First-principles data

Formula; Space group; System; Method; Result
TaMn2S6; #12; nanosheet, 2-layer slab; r2SCAN+rVV10; "DOS within ~0.2 eV of E_F 0.374 states/eV per atom; DOS spin polarization near E_F -51.40 %; highest spin moment of any atom 2.822 μB"
Sc6CN2; #12; (1 0 0)-oriented surface, 20.6 Å thick; DFT (r2SCAN); DOS within ~0.2 eV of E_F 0.636 states/eV per atom
Mn4NiAuN2; #187; -; SevenNet-0 (machine-learned potential); V/N 11.6 Å^3/atom
Sn5Se5S; #12; (0 1 0)-oriented surface, 8.7 Å thick; DFT (PBEsol); γ_surf 0.27 J/m^2
Mg3Mn2SnBr18; P-1; -; MACE-MPA-0 (machine-learned potential); formation enthalpy -0.99 eV/atom
dicesium selenide (Cs2Se); -; (010)-oriented slab, ~10 Å thick, outermost Cs replaced by Tl; DFT-LDA; electron affinity (EA) 2.75 eV
BaRuTeO6; P312; -; hybrid DFT (HSE06); highest spin moment of any atom 1.330 μB
Ti3Pb; #63; -; r2SCAN+rVV10; DOS within ~0.4 eV of E_F 1.104 states/eV per atom
Au3In; #221; neutral indium vacancy, 32-atom supercell; DFT (r2SCAN); "average outward displacement of the defect's nearest neighbors -0.071 Å; max. displacement of host atoms 0.071 Å"
TiPd5Sb; #123; antimony-site cadmium, substituted fraction x = 1/4; hybrid DFT (HSE06); DOS within ~0.4 eV of E_F 0.297 states/eV per atom
BeCdHgS3; #156; neutral sulfur-on-mercury antisite defect, 24-atom supercell; AM05; "total spin magnetic moment of the cell 2 μB; highest spin moment of any atom 0.443 μB"
Mg2Zn3Se5; I-4m2; -; hybrid DFT (HSE06); calculated band gap 2.74 eV